Computed values

alpha-SnWO$_{4}$, +1.5% biaxial strain in the (100) plane by HSE06 hybrid DFT => lowest q = 0 optical phonon frequency ν$_{opt}$ (minus sign if imaginary) -46.43 cm-1